Computed values

U2BaCs2Se7 (space group I4/mmm, no. 139) by r²SCAN+rVV10 → Cs 5p orbital occupancy per atom 6.0, occupied Cs 5p band centre relative to the VBM -7.85 eV, Ba 5p orbital occupancy per atom 6.0, occupied Ba 5p band centre relative to the VBM -13.46 eV, U 6d orbital occupancy per atom 2.8, U 5f orbital occupancy per atom 2.9
Fr5BrF4 (space group C2/m, no. 12) by r²SCAN+rVV10 → Br 4p orbital occupancy per atom 5.8, occupied Br 4p band centre relative to the VBM -0.36 eV, F 2p orbital occupancy per atom 5.8, occupied F 2p band centre relative to the VBM -1.21 eV